- orthorhombic B3 C1 Hf2 in Imm2, orthorhombic: GGA-PBEsol near-Fermi-level density of states (DOS, window half-width ≈ 0.2 eV) 0.282 states/eV per atom
- Hf4AuGeC2 in P-6m2, +1.5% biaxial strain in the (0001) plane: rev-vdW-DF2 near-Fermi-level density of states (DOS, window half-width ≈ 0.2 eV) 0.455 states/eV per atom
- rhombohedral B2 Ta1 in R-3m, rhombohedral: OFR2 near-Fermi-level density of states (DOS, window half-width ≈ 0.2 eV) 0.107 states/eV per atom
- hexagonal Ag1 Cu7 in P-6m2, hexagonal: PBEsol+D3 near-Fermi-level density of states (DOS, window half-width ≈ 0.2 eV) 0.327 states/eV per atom
- rhombohedral La1 Mn1 P2 in R-3m, rhombohedral, at the lattice parameters of LaTiP2: SCAN+rVV10 near-Fermi-level density of states (DOS, window half-width ≈ 0.2 eV) 0.630 states/eV per atom, average v_F 4.690 10⁵ m/s, spin polarization around the Fermi energy 61.66 %, largest local magnetic moment (spin contribution) 3.757 Bohr magnetons
- trigonal Ba2 Li3 Ni1 Si2 in P3m1, trigonal: SG4 near-Fermi-level density of states (DOS, window half-width ≈ 0.2 eV) 0.452 states/eV per atom
- Ta2Nb3Ti2 in R-3m, on the lattice of Ta2W3Ti2: DFT-LDA near-Fermi-level density of states (DOS, window half-width ≈ 0.2 eV) 1.653 states/eV per atom
- rhombohedral Au1 Sb1 Sn1 in R-3m, rhombohedral, at the lattice parameters of CuSbSn: AM05 near-Fermi-level density of states (DOS, window half-width ≈ 0.2 eV) 0.261 states/eV per atom
- monoclinic Cu2 Ga4 In1 in C2/m, monoclinic: DFT-LDA near-Fermi-level density of states (DOS, window half-width ≈ 0.2 eV) 0.336 states/eV per atom
- monoclinic As4 Ca1 Sr1 in C2/m, monoclinic: HSE near-Fermi-level density of states (DOS, window half-width ≈ 0.2 eV) 0.259 states/eV per atom
- tetragonal Te4 Ti5 in I4/m, tetragonal: r2SCAN+rVV10 (remark: doubtful: the average over energy may be far from the value at the Fermi level itself, and can even change the other way) near-Fermi-level density of states (DOS, window half-width ≈ 0.2 eV) 0.724 states/eV per atom
- monoclinic Cu3 Ir2 Pt2 in C2/m, monoclinic: optPBE-vdW near-Fermi-level density of states (DOS, window half-width ≈ 0.2 eV) 0.932 states/eV per atom